OFR2 predicts that monoclinic Ag5Ga (C2/m, No. 12) has a net magnetic moment of 0.00 μB per atom.
Ziman's formula (on r2SCAN's electron-phonon coupling, with PBEsol's spin-orbit correction) predicts that orthorhombic La3SbSe2 (Immm, No. 71) has a rise of the phonon-limited resistivity with temperature at 300 K in r2SCAN, with any correction for spin-orbit coupling of 0.347 % per K.